DFT results

formula	symmetry	method	gravimetric heat capacity at constant volume (298 K) [J g⁻¹ K⁻¹]
Ca₂CdO₆Te	P2₁/c	DFT (r2SCAN)	0.471
BCrF₆In	P1	r²SCAN+U	0.595
CuGdO₂	R3̄m	DFT (r2SCAN)	0.326
Cs₂Li₂O₄Si	P1̄	DFT (r2SCAN)	0.453
La3Gd5O12	I212121	DFT (r2SCAN)	0.303
BiO₈V₂Y	I4̄m2	DFT (r2SCAN)	0.429
Ba3Se2S	C2/c	r²SCAN+rVV10	0.242
Ca5FeO6	C2/m	r²SCAN+U	0.712
CuIrS₄Si	Imma	DFT (r2SCAN)	0.361
BaMnO₈S₂	R3̄	r²SCAN+U	0.520
AgCr₂O₈Y	I4̄	DFT (r2SCAN)	0.518
Na₄NiO₆Te	P1̄	r²SCAN+U	0.633